Simulation summary

HSE06 predicts that CsDyMo2O8 (P2/c, No. 13) (remark: 4f levels left out) has a calculated bandgap of 5.02 eV.